DFT results

Task: estimate the DFT-PBEsol result for Hg on the Na site (Hg_Na) in tetragonal KNa2VO4 in I-42m, No. 121 (sublattice concentration 1/8).
Answer: total magnetization of the cell 1 μ_B and maximum spin magnetic moment on a single atom 0.229 μ_B

Task: estimate the LDA+U result for a (110)-oriented Heusler NdCu2In surface (4.7 Å thin film).
Answer: electron work function 3.19 eV

Task: estimate the SCAN+rVV10 result for a (11-20)-oriented trigonal CaBi2O6 surface in P-31m, No. 162 (11.1 Å thin film).
Answer: E_vac − E_CBM 6.27 eV

Q: What does DFT-PBEsol give for a (101) slab of ScZrSe (thickness t ≈ 10 Å (ordered-cell indices), Ga substitution at the outermost Sc sites)?
A: The electron work function is 4.09 eV.

Q: What does DFT (r2SCAN) give for a (010)-oriented monoclinic Li2PbGeS3Se surface in Cm, No. 8 (18.4 Å thin film) (remark: doubtful: it includes the strain energy of another functional's geometry)?
A: The surface energy γ is 0.40 J m⁻².

Task: estimate the hybrid DFT (HSE06) result for tetragonal Zn4SiGeO8 in I-4, No. 82.
Answer: median optical excitation energy 12.77 eV and excess enthalpy over a mechanical mixture of I-42d Zn2SiO4 and I-42d Zn2GeO4 3.521 meV atom⁻¹

Q: What does DFT-PBEsol give for a neutral Zn-site vacancy (V_Zn) (site 3 of 4) in trigonal ordered Hf0.25Ti0.75Zn2 in P3m1, No. 156 (supercell size: 36 atoms)?
A: The average DOS within approximately ±0.4 eV of the Fermi level is 0.736 states/eV per atom, the DOS spin polarization near EF is -5.06 %, the total magnetization of the cell is 13.76 μ_B and the maximum spin magnetic moment on a single atom is 1.132 μ_B.

Q: What does DFT-PBEsol give for the (11-20) surface of SnGe4S3Te2 in R3m (4.0 Å film)?
A: The VBM depth below vacuum is 4.92 eV.

Q: What does hybrid DFT (HSE06) give for the (100) surface of Cd2Hg2ZnTe5 in I-4m2 (9.1 Å film)?
A: The E_vac − E_CBM is 3.90 eV.

Q: What does DFT (r2SCAN) give for a neutral Si-site vacancy (V_Si) in monoclinic ZrFe10Si2 in C2/m, No. 12 (26-atom supercell, elemental reference states)?
A: The formation energy is 3.50 eV.

Q: What does HISS give for a (110)-oriented tetragonal NbMo2 surface in I4/mmm, No. 139 (9.0 Å thin film) (remark: doubtful: it includes the strain energy of another functional's geometry)?
A: The surface energy γ is 3.25 J m⁻².

Task: estimate the hybrid DFT (HSE06) result for triclinic ordered LaSe0.75S1.25 in P1, No. 1.
Answer: calculated bandgap 0.93 eV

Task: estimate the hybrid DFT (HSE06) result for Li on the Te site (Li_Te) (site 3 of 5) in rhombohedral Ga7Te10 in R32, No. 155 (sublattice concentration 1/20).
Answer: substitution energy E_sub 0.37 eV

Q: What does DFT (r2SCAN) give for cubic TiNb2Mo in F-43m, No. 216?
A: The average DOS within approximately ±0.2 eV of the Fermi level is 1.467 states/eV per atom and the ⟨vF⟩ is 4.591 10⁵ m/s.

Task: estimate the DFT (r2SCAN) result for monoclinic In2HfCl2Br4 in C2/m, No. 12.
Answer: mh* (harmonic average over directions) 0.759 m_0

Task: estimate the HSE12 result for a (100) film of V4Rh5 (about 8 Å thick ({110} on the underlying cubic axes), with Ir for the outermost Rh).
Answer: average DOS within approximately ±0.2 eV of the Fermi level 0.589 states/eV per atom

Q: What does DFT-PBEsol give for a (100)-oriented monoclinic Hf2Ni2Zn3 surface in C2/m, No. 12 (8.2 Å thin film)?
A: The surface energy γ is 2.14 J m⁻².

Task: estimate the r2SCAN+D3(BJ)-ATM result for tetragonal La8SiBi5 in I-4, No. 82.
Answer: average DOS within approximately ±0.4 eV of the Fermi level 0.896 states/eV per atom

Q: What does DFT (LDA) give for a (11-20)-oriented trigonal HgZn2S3 surface in P3m1, No. 156 (9.7 Å thin film)?
A: The E_vac − E_CBM is 4.14 eV.

Task: estimate the DFT (r2SCAN) result for a (10-10)-oriented hexagonal ScZnIn surface in P-62m, No. 189 (19.7 Å thin film).
Answer: surface energy γ 1.20 J m⁻²

Q: What does DFT (LDA) give for Bi on the Sn site (Bi_Sn) in orthorhombic CdSnO3 in Pnma, No. 62 (sublattice concentration 1/8) (remark: doubtful: it includes the strain energy of another functional's geometry)?
A: The substitution energy E_sub is 3.00 eV.

Task: estimate the hybrid DFT (HSE06) result for a (110)-oriented tetragonal RbClF surface in I4/mmm, No. 139 (8.4 Å thin film).
Answer: surface energy γ 0.11 J m⁻²

Q: What does DFT (r2SCAN) give for a neutral Lu vacancy in LuNbN2 in P63/mmc (32-atom cell, from the pure elements)?
A: The formation energy is 4.80 eV.

Task: estimate the r2SCAN+rVV10 result for a (001)-oriented orthorhombic Ni3P surface in Cmcm, No. 63 (9.9 Å thin film).
Answer: surface energy γ 2.44 J m⁻²

Task: estimate the DFT (LDA) result for trigonal Pb2GeBr6 in P-31m, No. 162.
Answer: cell volume per atom 31.0 Å³/atom

Task: estimate the HSE06+D3(BJ) result for Se on the S site (Se_S) (site 4 of 4) in trigonal PbZnS2 in P3m1, No. 156 (sublattice concentration 1/16).
Answer: calculated largest spacing between adjacent energy levels near the Fermi level 0.884 eV and calculated occupied-unoccupied gap 0.884 eV

Task: estimate the hybrid DFT (HSE06) result for monoclinic MgHg2S3 in Cm, No. 8.
Answer: heat of formation -0.65 eV/atom

Q: What does hybrid DFT (HSE06) give for a (100)-oriented monoclinic Ta6Nb surface in C2/m, No. 12 (15.4 Å thin film)?
A: The average DOS within approximately ±0.2 eV of the Fermi level is 1.009 states/eV per atom.

Task: estimate the DFT-PBEsol result for Ca on the Gd site (Ca_Gd) in cubic GdCu4In in F-43m, No. 216 (sublattice concentration 1/4).
Answer: reflectivity at 589 nm 72.34 %, refractive index n (λ = 589 nm) 2.918, optical constant k at λ = 589 nm 5.181, refractive index n (λ = 193 nm) 0.912 and optical constant k at λ = 193 nm 2.040

Task: estimate the HISS result for monoclinic Cd2HgSe2Te in Cm, No. 8.
Answer: calculated bandgap 1.11 eV

Q: What does DFT (r2SCAN) give for a (110)-oriented cubic TiIrZnGa surface in F-43m, No. 216 (8.6 Å thin film)?
A: The mean nearest-neighbour (NN) spacing is 2.540 Å, the slab thickness between the outermost nuclei is 7.734 Å and the min. internuclear distance is 2.462 Å.

Task: estimate the hybrid DFT (HSE06) result for a (100) slab of Ta2NbAl2 (thickness t ≈ 14 Å (ordered-cell indices), In substitution at the outermost Al sites).
Answer: electron work function 4.44 eV